- WMoCuAl5 (P4/mmm): DFT-LDA electronic density of states near the Fermi level (within about 0.4 eV) 0.169 states/eV per atom
- Ge3Bi2Te6 (Cm), In substituting for Ge (site 2 of 3), 1 in 9: DFT-LDA electronic density of states near the Fermi level (within about 0.4 eV) 0.219 states/eV per atom
- MnFeTi2O6 (#146), neutral titanium-site vacancy (VTi) (site 2 of 2), 40-atom cell: GGA-PBEsol (remark: not the ground state) electronic density of states near the Fermi level (within about 0.4 eV) 0.480 states/eV per atom, spin polarization ratio near the Fermi energy -18.02 %, total magnetization of the cell 34.76 μ_B, largest single-site spin moment (m_max) 3.481 μ_B
- HfW5N6 (#162): r²SCAN+SOC electronic density of states near the Fermi level (within about 0.4 eV) 0.406 states/eV per atom
- HfTiSi2 (#31): WC electronic density of states near the Fermi level (within about 0.4 eV) 0.349 states/eV per atom
- rock-salt ZrN: r2SCAN meta-GGA electronic density of states near the Fermi level (within about 0.4 eV) 0.327 states/eV per atom, shear modulus (VRH average) 157.5 GPa, E_VRH 394.3 GPa, elastic constant C11 554.4 GPa, elastic constant C12 119.4 GPa, elastic constant C44 126.7 GPa [observed: shear modulus = 160 GPa, Young's modulus = 510 GPa (fcc), C11 = 471 GPa (rock salt), C12 = 88 GPa (rock salt), C44 = 138 GPa (rock salt)]
- Ge3Si3C (#8), neutral silicon-site vacancy (VSi) (site 6 of 6), 28-atom cell: PBE+D3 electronic density of states near the Fermi level (within about 0.4 eV) 0.190 states/eV per atom
- TiNiSi (#129), vanadium substituting for titanium, 12.5% V: GGA-PBE electronic density of states near the Fermi level (within about 0.4 eV) 0.675 states/eV per atom